reactant complex for gas-phase abstraction from RuF5 by GeH3 to give RuF4 and GeH3F, quintet; ωB97X-D3(BJ); total spin population on the atoms of the first reactant: 3.06
pre-reaction complex of the gas-phase ligand exchange RhF6 + In(CH3)3 → Rh(CH3)F5 + In(CH3)2F, quartet electronic state; ωB97X-D3(BJ); total spin population on the atoms of the first reactant: 1.05